Crystal & Case & Theory & Remark & ⁶⁹Ga Fermi-contact hyperfine constant [MHz] & ⁶⁹Ga hyperfine tensor eigenvalue closest to zero [MHz] & Intermediate-magnitude ⁶⁹Ga A-tensor principal component [MHz] & ⁶⁹Ga hyperfine principal value (largest in magnitude) [MHz] \\
\hline
a-GaZnO (Ga:Zn = 2:1) & Ga atom (neighbours O at 1.83, 1.87 and 1.89 Å; nearest metal Zn at 2.75 Å; 1.82 Å from the defect) with the most spin in its sphere at an O vacancy (charge +1; the missing O was bonded to 2 Ga and 1 Zn; nearest metals Ga at 1.8 Å, Zn at 1.9 Å, Ga at 2.2 Å, Ga at 2.7 Å and Zn at 3.3 Å) & LAK on r²SCAN geometries & not checked against measurements; a learned potential made the glass; the isotropic part lacks core polarization; this form is never the stable one in HSE06 & 2276 & 2193 & 2196 & 2437 \\